We ran DFT (PBEsol) on RbLiBr2 (P4/nmm) and found that its ΔH_f is -1.76 eV atom⁻¹. When FePd6Al (P4/mmm) is calculated with r2SCAN meta-GGA, the D(E) averaged from about 0.4 eV below to about 0.4 eV above E_F is 0.688 states/eV per atom, the spin polarization P close to the Fermi level is -17.10 % and the highest spin magnetic moment among all atomic sites is 3.578 Bohr magnetons. We ran r2SCAN meta-GGA on IrMgPtTi (I-4m2) and found that its D(E) averaged from about 0.2 eV below to about 0.2 eV above E_F is 0.273 states/eV per atom and its average v_F is 6.678 10⁵ m/s. When an AsHf4Ir(101) slab (P4/mcc) (6.3 Å thin film) is calculated with r2SCAN+rVV10, the surface energy per unit area is 2.12 J/m2. When NNi2W3 (P4_132) is calculated with HSE06 hybrid DFT, the ΔH_f is -0.11 eV atom⁻¹. When NiAgCu5 (I4mm) is calculated with DFT (PBEsol), the ΔH_f is 0.06 eV atom⁻¹. We ran DFT (PBEsol) on HfPd2Sr (P4/mmm) and found that its D(E) averaged from about 0.4 eV below to about 0.4 eV above E_F is 0.585 states/eV per atom. When a substitutional Sb impurity at the Au site (Sb_Au) in Au2Nb3 (I4/mmm) (1 out of 10) is calculated with r2SCAN+SOC, the D(E) averaged from about 0.4 eV below to about 0.4 eV above E_F is 0.575 states/eV per atom. We ran MGGAC on GaHf3N (Cmcm) and found that its D(E) averaged from about 0.4 eV below to about 0.4 eV above E_F is 0.451 states/eV per atom. We ran r2SCAN meta-GGA on a neutral missing Sc atom (V_Sc) (14-fold site) in CSb2Sc4 (I4/mmm) (35 atoms per supercell) and found that its D(E) averaged from about 0.4 eV below to about 0.4 eV above E_F is 0.654 states/eV per atom. When a substitutional As impurity at the Te site (As_Te) (site 3 of 5) in Se3Te5W4 (P3m1) (1 out of 15) is calculated with r2SCAN meta-GGA (remark: doubtful), the M_tot per cell is 0.251 Bohr magnetons and the highest spin magnetic moment among all atomic sites is 0.054 Bohr magnetons. When a substitutional Ni impurity at the Cu site (Ni_Cu) in CuRu3Ta2Ti2 (R3m) (1 out of 4) is calculated with PET-OMat-S (machine-learned potential), the energy of substitution is -0.61 eV. When a substitutional Au impurity at the Fe site (Au_Fe) in tetragonal iron hemiboride (I4/mcm) (1 out of 16) is calculated with PBEsol+DMFT, the largest persistent d-electron local moment in the paramagnet is 1.349 Bohr magnetons and the instantaneous d-shell moment (maximum over sites) is 2.149 Bohr magnetons. When a substitutional Li impurity at the Ga site (Li_Ga) (site 1 of 2) in Ga3Mg (I4/mmm) (Li doping level: 6.67%) is calculated with r2SCAN meta-GGA, the cell length a is 4.113 Å, the c lattice constant is 8.376 Å, the mean distance between the dopant and its 12 nearest neighbours is 2.912 Å and the ΔV/V (per-atom volumes) is -0.666 %. We ran SOGGA on a Mo2PdV3(101) slab (P4/mmm) (8.7 Å thin film) and found that its work function is 3.61 eV. When a neutral missing S atom (V_S) (site 2 of 3) in Cd5S4Se2Zn (Pmm2) (24-atom simulation cell, with respect to the elemental phases) is calculated with r2SCAN+D3(BJ), the defect formation energy is 3.21 eV. When a neutral missing Co atom (V_Co) (6-fold site) in Co2Fe (R3m) (24 atoms per supercell) is calculated with DFT (PBEsol), the D(E) averaged from about 0.4 eV below to about 0.4 eV above E_F is 1.059 states/eV per atom, the spin polarization P close to the Fermi level is -48.87 %, the M_tot per cell is 44.91 Bohr magnetons and the highest spin magnetic moment among all atomic sites is 2.854 Bohr magnetons. When a substitutional Ga impurity at the Si site (Ga_Si) in CuSiY (P4/nmm) (1 out of 8) is calculated with r2SCAN meta-GGA, the cell length a is 4.107 Å, the c lattice constant is 6.577 Å, the mean distance between the dopant and its 4 nearest neighbours is 2.560 Å and the ΔV/V (per-atom volumes) is 0.840 %. When an IrPdRu(11-20) slab (P3m1) (4.1 Å thin film) is calculated with DFT-LDA, the D(E) averaged from about 0.2 eV below to about 0.2 eV above E_F is 1.574 states/eV per atom. When Br3Cl3V2 (P-62m) is calculated with r2SCAN+rVV10, the D(E) averaged from about 0.4 eV below to about 0.4 eV above E_F is 0.500 states/eV per atom, the spin polarization P close to the Fermi level is 99.98 % and the highest spin magnetic moment among all atomic sites is 1.938 Bohr magnetons. We ran MS0 on a LaLi2NaP2(11-20) slab (P-3m1) (8.6 Å thin film) (remark: doubtful: it includes the strain energy of another functional's geometry) and found that its surface energy per unit area is 0.87 J/m2. When CaHf3Pd12 (P4/mmm) is calculated with DFT (PBEsol), the D(E) averaged from about 0.4 eV below to about 0.4 eV above E_F is 0.330 states/eV per atom. We ran PBE0-1/3 on a substitutional S impurity at the Te site (S_Te) (site 3 of 5) in Sb4SeTe5 (Cm) (1 out of 15) and found that its calculated largest gap near E_F is 1.243 eV and its calculated gap between the highest occupied and lowest unoccupied levels is 1.243 eV. We ran optPBE-vdW on C2Se2Ti3Zr (P3m1) and found that its bulk modulus B is 154 GPa.